Computed values

## Ca3LaSb3 (No. 198)
HSEsol results
mean atomic volume: 30.5 Å^3/atom

## HfZrCu (C2/m), (111) surface
r2SCAN results
work function: 3.63 eV